DFT results

r²SCAN (Freysoldt) predicts that vacant four-coordinate lattice site next to Y in HfO2 at a chemical potential offset Δμ(O) = −4.5 eV has a thermal ionization energy of the first trapped electron of 2.03 eV and an effective correlation energy U_eff of 0.662 eV.